Au₈In [C2/m, #12], (100) facet, slab thickness = 17.2 Å by PBEsol => density of states within about 0.2 eV of the Fermi energy 0.307 states/eV per atom
Ti₃Cu₄Ge₂ [P6̄2m, #189] by r2SCAN => density of states within about 0.2 eV of the Fermi energy 0.450 states/eV per atom